Computed values

DD-PBE0 run on interstitial molecular O₂ in low-density amorphous InGaZnO₄ (ρ = 5.24 g/cm³) (remark: a learned potential made the glass; not checked against measurements, and a related check on crystals missed) finished: standard deviation over sites beside voids of the effective correlation energy U = 0.49 eV
DD-PBE0 run on interstitial O₂ in amorphous InGaZnO_x (In:Ga:Zn = 5:1:6) (remark: a learned potential made the glass; not checked against measurements, and a related check on crystals missed) finished: standard deviation over sites beside voids of the effective correlation energy U = 0.34 eV
HISS run on O₂ as a molecular interstitial in an amorphous oxide with cation composition In:Zn = 1:2 (remark: a learned potential made the glass; not checked against measurements, and a related check on crystals missed) finished: standard deviation over sites beside voids of the effective correlation energy U = 0.50 eV
DD-PBE0 run on O₂ as a molecular interstitial in an amorphous oxide with cation composition In:Zn = 2:1 (remark: a learned potential made the glass; not checked against measurements, and a related check on crystals missed) finished: standard deviation over sites beside voids of the effective correlation energy U = 0.48 eV